## orthorhombic NiSi (Pnma, orthorhombic), added Cl atom, having taken the site of one Si, which it pushed off
RPBE results
remark: not checked against measurements; a lower pair with a displaced host atom isn't counted
defect formation energy relative to the lowest-energy Cl site at the Ni-rich limit where a native defect becomes spontaneous: 2.95 eV
defect formation energy relative to the lowest-energy Cl site at the Si-rich limit where a native defect becomes spontaneous: 1.49 eV
formation energy relative to the most stable Cl site, at the midpoint of the chemical potential range: 2.01 eV